CsGaTe₂ (cesium gallium telluride) in I4̄m2 | HSE06 hybrid DFT | theoretical minimum direct band gap: 1.32 eV
Cl6 N3 P3 in R32 | r2SCAN+D4 | density: 1.78 g/cm^3 | decomposition energy ΔEd (compound minus competing phases): 42 meV per atom; vs measured: Cl6 N3 P3 (phase not stated): density = 1.98 g/cm³ (orthorhombic)
Ba1 Cu2 S1 Se1 in I4mm | r2SCAN meta-GGA | theoretical minimum direct band gap: 0.72 eV
B1 Cu1 S1 Se1 in Cc | HSE06 hybrid DFT | theoretical band gap: 2.4 eV
BaHoFe₂O₅ (barium holmium iron oxide) in P4/mmm | r2SCAN meta-GGA | density: 7.24 g/cm^3
C1 F1 N2 Sc1 in Pmmm | r2SCAN meta-GGA (remark: without LO-TO splitting) | maximum zone-center phonon frequency (no LO-TO splitting): 2093 cm^-1
Dy₂Ti₃O₉ (dysprosium titanium oxide) in Pnma | r2SCAN, of the electrons alone, at long wavelengths | refr. index: 2.299 | linear birefringence: 0.015
La2SnS5 in Pbam | r2SCAN meta-GGA | density: 5.07 g/cm^3 | decomposition energy ΔEd (compound minus competing phases): -12 meV per atom | atomization energy per atom: 5.02 eV atom⁻¹
Rh2AlSi in Fm-3m | r2SCAN meta-GGA | density: 8.35 g/cm^3 | decomposition energy ΔEd (compound minus competing phases): 168 meV per atom | atomization energy per atom: 5.62 eV atom⁻¹ | electronic density of states at the Fermi level N(EF): 0.46 per eV per atom
InIrSe (indium iridium selenide) in Pmn2₁ | DFT (PBE) | ε∞: 26.80 | lowest optical phonon frequency at Γ: 63 cm^-1 | maximum phonon frequency ω_max at Γ (with NAC): 249 cm^-1 | average In BEC: 3.15 e | maximum principal refractive index n_max: 5.78
Li₂ZnTiO₄ (lithium zinc titanium oxide) in I4̄ | DD-r2SCANH with spin-orbit coupling | theoretical band gap: 7.4 eV
B2 IrAl in Pm-3m | r2SCAN meta-GGA | ρph(300 K) along the best-conducting direction (r2SCAN): 3.28 μΩ-cm | maximum-to-minimum directional resistivity ratio from the r²SCAN functional: 1 | phonon-limited electrical resistivity at 77 K from the Ziman formula: 0.48 μΩ-cm | phonon-limited (1/ρ)(dρ/dT) at T = 300 K from r2SCAN: 0.38 % per K | Drude relaxation time at 300 K (r2SCAN): 78.6 fs | Drude plasma frequency calculated with r2SCAN: 4.36 eV